A substitutional Mn impurity at the Si site in CoSi (cobalt monosilicide) in P2<sub>1</sub>3 was studied in RPBE + defect scattering theory (remark: not checked against measurements; only the initial slope, as a whole at.% may add far less; the functionals differ widely), where its dρ_0/dc (c → 0) equals 330 μΩ cm per at.%.

Ti(CH3CH(CH3)O)4 adsorbed on N/Ti-terminated TiN(100) was studied in detailed balance with unit sticking on optB88-vdW//rev-vdW-DF2 (remark: the same calculation in rev-vdW-DF2 missed its lab check on binding energies), where its log10 k<sub>des</sub> (s⁻¹) at 200 °C equals -22.9, its log10 k<sub>des</sub> (s⁻¹) at 300 °C equals -14.9 and its log10 k<sub>des</sub> (s⁻¹) at 400 °C equals -9.3.

A Zn atom (bonded to 4 O at 1.93 to 2.00 Å) (the lower in coupling of 2 such) in amorphous 4:2:3 indium-gallium-zinc oxide (defect-free, quenched sample 3) was studied in r2SCAN (remark: such values missed their lab check; a learned potential made the glass), where its electric quadrupole interaction constant C_Q(⁶⁷Zn) equals -11.0 MHz and its asymmetry parameter η of the electric field gradient tensor equals 0.72.

Within HSE06, interstitial H near the interface of amorphous HfO2 on amorphous SiO2 (4.0 Å into the amorphous SiO2 from interface 2, bonded to 1 O at charge +1, bonded to 1 Si at charge -1) (remark: one site in one model; a metastable level; its depth differs with its charge; this method missed its lab check; includes rebonding) is found to have a ΔQ between the relaxed geometries of charge states +1 and 0 of 6.9 amu^½ Å.

the 8-formula-unit anatase TiO<sub>2</sub> supercell with 1 Si substituted for Ti ((101) film at +2% biaxial strain, space group Cm, the ideal anatase cell's axes, single domain at 0 K and fixed strain) was studied in r2SCAN+rVV10 with PBEsol's Born charges and ε∞ (remark: this method missed its lab check), where its mean static relative permittivity equals 44.5, its static ε<sub>r</sub> perpendicular to the film surface equals 35.3, its static dielectric tensor component ε<sub>aa</sub> equals 38.5, its total (electronic + ionic) dielectric constant along b equals 70.5 and its static permittivity ε<sub>c</sub> equals 24.6.

Within r2SCAN+rVV10, one Kr atom in porous carbon-doped oxide (SiCOH) with a methyl-to-silicon ratio of 2:3 (Si<sub>27</sub>C<sub>18</sub>O<sub>45</sub>H<sub>54</sub> supercell) (remark: not checked against measurements; the glass is a bond-switching model) is found to have a ΔE<sub>sol</sub> (free gas → lowest-energy site, negative if exothermic, median over 5 cells) of -0.22 eV and a dissolution energy at the most favorable site including zero-point energy (referenced to the free gas, negative for binding, median across 5 cells) of -0.22 eV.

Within PBE0-D3(BJ)//ωB97X-D3(BJ), the gas-phase ion-pair formation e⁻ + InCl3(AsH3) → InCl2(AsH3)⁺ + Cl⁻ + e⁻ (remark: not checked against measurements) is found to have a reaction threshold energy from thermochemistry at 0 K of 7.33 eV.

A C atom (bonded to 3 Si at 1.83 to 1.84 Å; 0.0 Å from the defect's centre; 1.0 Å into the 4H-SiC from the interface at the C face (000-1) of 4H-SiC) at a C dangling bond (backed by three Si) (charge 0; spin moment 1 μB; 1.0 Å into the 4H-SiC from the interface at the C face (000-1) of 4H-SiC) in a stack of SiO<sub>2</sub>/4H-SiC stack with (0001) and (000-1) interfaces (model 3) was studied in HSE06 (remark: one small model of the interface), where its ground-state IAO charge of C equals -0.83 e.

Within ωB97M-V/SMD//B3LYP-D4 with no outer waters, [In(NH<sub>3</sub>)<sub>2</sub>(OH)(H<sub>2</sub>O)<sub>3</sub>]²⁺(aq) (distorted octahedral, singlet) is found to have a lowest Wiberg bond order from In to ammonia of 0.37, a highest Wiberg bond order from In to ammonia of 0.38, an indium–hydroxo Wiberg bond order (WBO) of 0.58 and a Wiberg bond order between In and coordinated water of 0.26.

substitutional Zn on an Hf site near the amorphous HfO<sub>2</sub>/amorphous In<sub>3</sub>GaZn<sub>2</sub>O<sub>8</sub> interface (5.8 Å into the amorphous HfO2 from interface 2, at a site bonded to 6 O) was studied in HSE06 (remark: one site in one model), where its total spin magnetic moment (q = -1) equals 1 Bohr magnetons, its shortest bond length of the Zn atom, to O, charge state -1 equals 1.966 Å, its IAO charge on the zinc atom (q = -1) equals 1.53 e and its maximum Hirshfeld spin moment on a single atom (O), charge state -1 equals 0.79 Bohr magnetons.

the reaction SiClI2* → SiI2* + Cl* on Ni-terminated δ-Ni2Si(100) (axes b < a < c) was studied in r2SCAN+rVV10//rev-vdW-DF2 (remark: the same calculation in rev-vdW-DF2 missed its lab check; a bond is so stretched that an adsorbate may be little more than its pieces; the barrier may be far too high, as the path may not begin at the reactant's lowest pose), where its transition-state energy relative to the adsorbed reactant equals 0.63 eV.

Within ωB97X-D3(BJ), gaseous SiEtCl3⁺ (doublet, cation of: trichloro(ethyl)silane) is found to have a zero-point energy of 1.886 eV.